First-principles data

When a neutral vacant W site in rhombohedral W2V11 in R-3m, rhombohedral (52-atom supercell, W-rich conditions) is calculated with PET-OMAD-S (machine-learned potential), the energy of formation is 4.57 eV. We ran PET-MAD-S 1.6 (machine-learned potential) on a neutral P-on-As antisite defect (site 1 of 2) in monoclinic Sc6As3PS2 in C2/m, monoclinic (36 atoms per supercell, pure elements as reference) and found that its energy of formation is -0.24 eV.